the reaction O2* → 2 O* on Ru(0001) precovered with 1.3 (Cp) per nm² (1.59 nm² cell) was studied in optB88-vdW//rev-vdW-DF2 (remark: the same calculation in rev-vdW-DF2 missed its lab check on clean surfaces' barriers; any barrier to entering the layer is left out), where its energy of the activated complex relative to the reactant in the gas phase equals -2.42 eV.
Within RPBE//rev-vdW-DF2, the I-transfer step from adsorbed AlHI2 to the Mo(110) surface, AlHI2* → AlHI* + I* is found to have an energy of the activated complex relative to the reactant in the gas phase of -2.70 eV.